First-principles data

| crystal | case | theory | remark | Gibbs free energy barrier at 80 °C (largest rise from the reactants or any preceding minimum) [kJ mol⁻¹] | log10 k (Eyring, per bond, k in s⁻¹, 80 °C, 1 M etchant) |
|---|---|---|---|---|---|
| the aqueous cleavage of the Si-O bond of Si(OH)F2-OSiH3 (a cluster model of SiO2) by F⁻ | 3 further explicit waters, etchant at 1 mol/L, associative path | ωB97M-V/SMD//B3LYP-D4 | this method missed its lab check; the change with temperature is unreliable | 72.3 | 2.2 |
| aqueous cleavage of the Si-O bond of Si(CH3)3-OSi(OH)3 (a cluster model of a silylated oxide or low-k film) by water (helped by NH4⁺) | explicit solvation by 3 extra waters, 1 molar etchant, direct channel, not via an adduct | ωB97M-V/SMD//B3LYP-D4 | this method missed its lab check; the change with temperature is unreliable | 138.8 | -7.7 |